Computed values

Q: What does r2SCAN+D4 give for delafossite LaCuO2 [R-3m] (+1.6% biaxial strain in the (10-10) plane) (remark: doubtful)?
A: The hole effective mass (harmonic mean over directions) is 2.197 m_e.

Task: estimate the PBEsol result for Pb2ZrTiN4 [P4mm] (remark: doubtful: the gap is so narrow that the bands may be inverted).
Answer: hole effective mass (harmonic mean over directions) 0.274 m_e

Q: What does rVV10 give for C18H8B2N4O4 [P-1] (pressurized to 2 GPa) (remark: doubtful)?
A: The hole effective mass (harmonic mean over directions) is 0.937 m_e.

Task: estimate the PBEsol result for In3Al5P6As2 [R3m].
Answer: hole effective mass (harmonic mean over directions) 0.269 m_e

Q: What does WC give for Ba2SnOS3 [Immm] (remark: doubtful)?
A: The hole effective mass (harmonic mean over directions) is 0.653 m_e.

Q: What does PBEsol give for Sr2TeSeV4O16 [C2/m] (pressurized to 1.5 GPa) (remark: doubtful)?
A: The hole effective mass (harmonic mean over directions) is 2.548 m_e.

Task: estimate the r2SCAN result for Al5P2As3 [I-4m2].
Answer: hole effective mass (harmonic mean over directions) 0.336 m_e

Task: estimate the MVS result for NaCdAsO4 [I-4] (at the lattice parameters of NaZnAsO4).
Answer: hole effective mass (harmonic mean over directions) 2.384 m_e

Q: What does r2SCAN give for La3TiO4Cl5 [Pnma] (-2% (100) biaxial strain)?
A: The hole effective mass (harmonic mean over directions) is 0.925 m_e, the strain-induced change in total energy is 6.552 meV atom⁻¹ and the ⟨σ∥⟩ (tension positive) is -2.751 GPa.

Q: What does SOGGA give for Ba2Ca2SbBiS [I4mm] (remark: doubtful)?
A: The hole effective mass (harmonic mean over directions) is 0.172 m_e.

Task: estimate the r2SCAN result for LaScWO6 [P312] (remark: doubtful).
Answer: hole effective mass (harmonic mean over directions) 2.215 m_e

Task: estimate the r2SCAN+D3(BJ) result for P2O3 [P2_1/m] (remark: doubtful).
Answer: hole effective mass (harmonic mean over directions) 2.894 m_e